Compound, Symmetry, Method, Result
LiNi2IO6, R3, PBEsol, lowest zone-center optical phonon frequency (negative if imaginary) 173.8 1/cm
cubic In1 Ni1 Pd1 Sc1, F-43m, LDA (VWN), electronic density of states near the Fermi level (within about 0.2 eV) 0.568 states/eV per atom; average electron speed at the Fermi level 5.492 10⁵ m/s